At the r2SCAN level, N on O's site with added H near the interface of amorphous Al2O3 on β-Ga2O3(-201) (5.9 Å deep, β-Ga2O3 side of interface 1) (remark: one site in one model; its depth differs with its charge; not checked against measurements) shows a binding energy (positive if bound) relative to interstitial H 4.3 Å into the β-Ga2O3 (Fermi level at the VBM of β-Ga2O3) of 0.21 eV, a binding energy (positive if bound) relative to interstitial H 4.3 Å into the β-Ga2O3 (Fermi level at mid-gap of β-Ga2O3) of 0.61 eV and a binding energy (positive if bound) relative to interstitial H 4.3 Å into the β-Ga2O3 (Fermi level at the CBM of β-Ga2O3) of 0.61 eV.